First-principles data

At the DFT-PBE level, CeP2S7Tl2 [P21/c] shows a m_spin(Ce) of 0.97 μB.
At the DFT-PBEsol level, CeCu2Si2 [I4/mmm] shows a m_spin(Ce) of 0.00 μB. Measurements on it find an ordered moment of 0.1 μB (ThCr2Si2 type, for Ce, A-type, slight Si excess, spin-density wave, approximate).
According to MS2, Ce2O3 [P-3m1] has a m_spin(Ce) of 0.89 μB.
At the optB88-vdW level, CeO4V [I41/amd] shows a m_spin(Ce) of 0.75 μB.